Calculated properties

Crystal & Case & Functional & Remark & log10 of the reverse rate constant in s⁻¹ at 250 °C \\
\hline
bare copper(111) & reaction Ru(EtCp)2 → C14H17Ru* + H* (by C-H scission; Ru(EtCp)2 = bis(ethylcyclopentadienyl)ruthenium) at a full inhibitor layer of butylsilane (bound by SiH3(nBu) → SiC4H11* + ½ H2; 6.1 per nm²), less one molecule per cell,, cell footprint 1.48 nm², gas pressure set to 10 Pa & transition-state theory on rev-vdW-DF2//r2SCAN+rVV10 & not checked against measurements; a product has no bond to the surface, and might desorb; an unconfirmed saddle; with estimated vibrations & 4.6 \\